At the DFT-r2SCAN level, the symmetrical Σ3 (111) tilt boundary about [1-10] in fcc iridium shows a shortest Ir–Ir interatomic distance of 2.71 Å.